Within DFT (PBE), MgZnCd2Se4 (Pm) (1 + 1 superlattice) is found to have an electron effective mass m* of 0.10 m0.
WMoSe2S2 (P-6m2) (2 + 2 superlattice) was studied in SevenNet-0+D3(BJ) (machine-learned potential), where its formation enthalpy equals -0.84 eV per atom.
Fe$_{2}$CoRhN (P4/mmm) (1/1 superlattice) was studied in DFT (PBE), where its D(E) averaged from about 0.4 eV below to about 0.4 eV above E$_{F}$ equals 1.030 states/eV per atom, its spin polarization around the Fermi energy equals -30.87 % and its highest spin magnetic moment among all atomic sites equals 2.501 μB.
Within DFT-LDA, a nanosheet of manganese disulphide (MnS$_{2}$) (bilayer, 180° twist, S on top of S) is found to have a WF of 6.01 eV.